Q: What does DD-r²SCAN give for a nearest-neighbor N_i–Si_Hf pair in baddeleyite-type HfO2 (in its lowest form at each charge) (remark: not checked against measurements)?
A: The relaxation volume (charge -1, Fermi level at the valence band top) is 11.1 Å³, the relaxation volume (charge -1, Fermi level at the conduction band bottom) is 9.9 Å³, the slope of the formation energy with tensile biaxial strain in the (001) plane (charge -1, Fermi level at the valence band top) is -143 meV/% and the slope of the formation energy with tensile strain under uniaxial stress along [100] (charge -1, Fermi level at the valence band top) is -101 meV/%.

Task: estimate the HSE06 result for a Pt_In center in bixbyite In2O3 (in its lowest form at each charge) (remark: not checked against measurements).
Answer: relaxation volume (charge +1, Fermi level at the valence band top) -5.7 Å³, relaxation volume (charge +1, Fermi level at the conduction band bottom) 0.2 Å³, slope of the formation energy with tensile biaxial strain in the (001) plane (charge +1, Fermi level at the valence band top) 62 meV/%, slope of the formation energy with tensile strain under uniaxial stress along [110] (charge +1, Fermi level at the valence band top, minimum over orientations) 19 meV/% and slope of the formation energy with tensile strain under uniaxial stress along [110] (charge +1, Fermi level at the valence band top, maximum over orientations) 24 meV/%